Computed values

r2SCAN+rVV10 gives HgGeMoBr₆ (P1̄, triclinic) a D_calc of 4.83 g cm⁻³, a decomposition energy ΔEd (compound minus competing phases) of 23 meV per atom and an atomisation energy per atom of 2.82 eV/atom.

r²SCAN predicts that Sr₂ZnO₂(SeO₄) (P1, triclinic) has a D_calc of 4.70 g cm⁻³, a decomposition energy ΔEd (compound minus competing phases) of 76 meV per atom and an atomisation energy per atom of 4.43 eV/atom.

PBEsol predicts that NaCaAgHgAs2 (P21/m) has a D_calc of 6.67 g cm⁻³, a decomposition energy ΔEd (compound minus competing phases) of 27 meV per atom and an electronic density of states at the Fermi level N(EF) of 0.02 per eV per atom.

r2SCAN+rVV10 predicts that ordered Cs₀.₅Na₀.₅MnP (P4/nmm, tetragonal) has a D_calc of 4.05 g cm⁻³, a decomposition energy ΔEd (compound minus competing phases) of 6 meV per atom and an atomisation energy per atom of 3.34 eV/atom.

r²SCAN gives Ba₃Si₂B₆O₁₆ (P1̄, triclinic) a D_calc of 4.22 g cm⁻³, a decomposition energy ΔEd (compound minus competing phases) of -18 meV per atom and an atomisation energy per atom of 6.60 eV/atom.

r²SCAN gives Ba3Cu2Ga (P21/m) a D_calc of 4.75 g cm⁻³, a decomposition energy ΔEd (compound minus competing phases) of 52 meV per atom, an atomisation energy per atom of 2.93 eV/atom and an electronic density of states at the Fermi level N(EF) of 0.80 per eV per atom.

r2SCAN+U gives ludwigite (Mg₂FeO₂(BO₃)) a D_calc of 3.78 g cm⁻³ and a decomposition energy ΔEd (compound minus competing phases) of -4 meV per atom. As measured, it has a density of 3.6 g/cm³ (ludwigite).

r²SCAN gives Tl3GaSb4 (P-43m) a D_calc of 6.91 g cm⁻³, a decomposition energy ΔEd (compound minus competing phases) of 103 meV per atom, an atomisation energy per atom of 2.39 eV/atom and an electronic density of states at the Fermi level N(EF) of 0.04 per eV per atom.

r²SCAN gives titanium gallium nitride (Ti₂Ga₂N) (C2/m, monoclinic) a D_calc of 6.07 g cm⁻³, a decomposition energy ΔEd (compound minus competing phases) of 144 meV per atom, an atomisation energy per atom of 4.91 eV/atom and an electronic density of states at the Fermi level N(EF) of 0.61 per eV per atom.

r²SCAN predicts that Ca5NiPd2N2 (P4/mmm) has a D_calc of 4.33 g cm⁻³, a decomposition energy ΔEd (compound minus competing phases) of 49 meV per atom, an atomisation energy per atom of 4.00 eV/atom and an electronic density of states at the Fermi level N(EF) of 0.26 per eV per atom.

r²SCAN gives strontium indium aluminum oxide (Sr₂InAlO₅) (P2₁/c, monoclinic) a D_calc of 5.23 g cm⁻³, a decomposition energy ΔEd (compound minus competing phases) of 10 meV per atom and an atomisation energy per atom of 5.47 eV/atom.

r²SCAN gives tin carbide (SnC₂) (P3̄m1, trigonal) (no spin) a D_calc of 3.80 g cm⁻³, an atomisation energy per atom of 6.02 eV/atom and an electronic density of states at the Fermi level N(EF) of 0.114 per eV per atom.